DFT results

A neutral vacant Al site (VAl) (next to 3 Al, 12 Co and 1 Nb) in NbMoCo8Al2 (P3m1, no. 156) (supercell size: 36 atoms) was studied in DFT-r2SCAN (remark: doubtful), where its total magnetization of the cell equals 40.43 Bohr magnetons. Within DFT (LDA), As substituting for Ge in BaRh2Ge2 (I4/mmm) (10% As) is found to have an electronic density of states near the Fermi level (within about 0.4 eV) of 0.393 states/eV per atom. the SrPt2CuGa(100) surface (I-4m2, no. 119) (8.3 Å slab) was studied in DFT-HSE06, where its calculated VBM–CBM gap equals 0.00 eV. Within DFT-PBEsol, a (110) film of CV2 (about 7 Å thick, with Ti for the outermost V) is found to have a mean distance to the closest neighbouring atom of 1.985 Å, a separation of the outermost nuclei along the surface normal of 6.116 Å and a substituent–host nearest-neighbor distance in the film of 2.002 Å. KNaZnCdBiSb (Cm, no. 8) was studied in DFT-r2SCAN, where its cell parameter a equals 8.188 Å, its lattice parameter b equals 4.735 Å, its c-axis length equals 9.287 Å, its crystal density equals 5.264 g cm⁻³, its mean distance to the closest neighbouring atom equals 2.977 Å and its avg. distance from Cd to its 7 NNs equals 3.047 Å. Within B3LYP, SnGe6Si9 (Pm, no. 6) is found to have a calculated max. energy gap near E_F of 1.167 eV and a calculated energy gap between occupied and unoccupied states of 1.167 eV. the Ti6CO2(001) surface (Pnnm, no. 58) (13.3 Å slab) was studied in HISS (remark: doubtful: it includes the strain energy of another functional's geometry), where its γ_surf equals 2.06 J/m2. the Ti4Mo3(0001) surface (R-3m, no. 166) (12.8 Å slab) was studied in DFT-r2SCAN, where its mean distance to the closest neighbouring atom equals 2.626 Å, its film thickness (nucleus to nucleus) equals 11.30 Å and its min. internuclear distance equals 2.458 Å. Within DFT-HSE06, the (101) surface of WNi4 (I4/m) (9.0 Å film) is found to have a calculated VBM–CBM gap of 0.00 eV. Within DFT (LDA), neutral antisite Tl on the Ba sublattice (TlBa) in Ba2TlPCl2 (P-6m2, no. 187) (supercell size: 24 atoms) is found to have a calculated energy gap between occupied and unoccupied states of 0.027 eV. the Fr4OCl2(100) surface (I4/mmm, no. 139) (14.5 Å slab) was studied in DFT-HSE06, where its electron affinity (EA) equals 1.39 eV. Within PBEsol+SOC, Mg6PtGa2 (P-62m) is found to have an electronic density of states near the Fermi level (within about 0.4 eV) of 0.354 states/eV per atom. the CrMn2Co(110) surface (P4/mmm, no. 123) (8.1 Å slab) was studied in DFT-PBEsol (remark: doubtful), where its net magnetization equals 1.18 Bohr magnetons per atom. Within DFT (LDA), the L12 TiPd3(311) surface (4.7 Å slab) is found to have an electronic density of states near the Fermi level (within about 0.2 eV) of 0.601 states/eV per atom. Within DFT-r2SCAN, Ga2CrAlO6 (R3, no. 146) is found to have a net magnetization of 0.30 Bohr magnetons per atom. Within DFT-r2SCAN, a neutral Sc-on-Y antisite (site 2 of 2) in Y2Sc4O9 (Cm) (30-atom cell, from the pure elements) is found to have a defect formation enthalpy ΔH_f of 0.16 eV. Within DFT-HSE06, an Al-on-Cd substitution (AlCd) in Fr2CdSe2 (Ibam, no. 72) (on 1 of 6 sublattice sites) is found to have a substitution energy of 0.46 eV. Sr2Au3Ag (Fmmm, no. 69) was studied in TM, where its electronic density of states near the Fermi level (within about 0.4 eV) equals 0.359 states/eV per atom. SrLa3Pd4As4 (C2/m, no. 12) was studied in DFT-PBEsol, where its bulk modulus K equals 94 GPa. Bi substituting for Si in Sn3Si3N8 (P-6) (1 in 6) was studied in TASK (remark: doubtful), where its total magnetization of the cell equals 0.333 Bohr magnetons and its highest spin moment of any atom equals 0.084 Bohr magnetons. Within DFT-r2SCAN, Nb9Te16Se2 (Cm, no. 8) (two widely spaced dopants) is found to have a cell parameter a of 15.02 Å, a lattice parameter b of 11.00 Å, a c-axis length of 9.557 Å and a minimum distance between the two selenium atoms of 5.408 Å. Within N12, Al8AsSb7 (P3m1, no. 156) is found to have a calculated max. energy gap near E_F of 0.292 eV and a calculated energy gap between occupied and unoccupied states of 0.292 eV. Within HSE12s, the MnPdP(100) surface (P4/nmm, no. 129) (3.6 Å slab) is found to have a calculated VBM–CBM gap of 0.00 eV. Within r2SCAN+rVV10, a neutral vacant In site (VIn) (site 1 of 2) in In2Ga6N7As (P3m1, no. 156) (supercell size: 48 atoms) (remark: doubtful: the moment doesn't fit the electron count, so bands are partly filled on this k-mesh) is found to have a total magnetization of the cell of 1.954 Bohr magnetons and a highest spin moment of any atom of 0.469 Bohr magnetons. Within optPBE-vdW, a neutral vacant Cr site (VCr) (site 1 of 2) in SrCaCr2O8 (I-4m2, no. 119) (supercell size: 36 atoms) is found to have a total magnetization of the cell of 5.998 Bohr magnetons and a highest spin moment of any atom of 1.207 Bohr magnetons. Au5In (P2/m) was studied in DFT-HSE06, where its electronic density of states near the Fermi level (within about 0.2 eV) equals 0.252 states/eV per atom. Within DFT-PBEsol, the (010) surface of Rb3Li2I5 (Immm) (12.2 Å film) is found to have an ionization energy of 5.34 eV. Within DFT-PBEsol, Al substituting for Pb in CsPbInCl6 (P312) (1 in 6) is found to have a substitution energy of -0.11 eV. A neutral vacant Sn site (VSn) in Ba3Pt7Sn2 (C2/m, no. 12) (supercell size: 36 atoms) was studied in DFT-r2SCAN, where its average nearest-neighbor outward relaxation at the defect site equals -0.061 Å and its largest displacement of a host atom equals 0.290 Å. Neutral N in an interstitial position (N_i) in In7Te (Fm-3m, no. 225) (32-atom supercell, Te-rich conditions) was studied in PET-MAD-S 1.6 (machine-learned potential), where its defect formation enthalpy ΔH_f equals 1.30 eV. Within DFT-r2SCAN, the BaIrGe(100) surface (P4/nmm, no. 129) (4.2 Å slab) (remark: doubtful) is found to have a work function Φ of 2.56 eV. Within optB86b-vdW, Ta substituting for Sc in Mg2ScPd (Cmcm) (1 in 6) is found to have an electronic density of states near the Fermi level (within about 0.4 eV) of 0.689 states/eV per atom.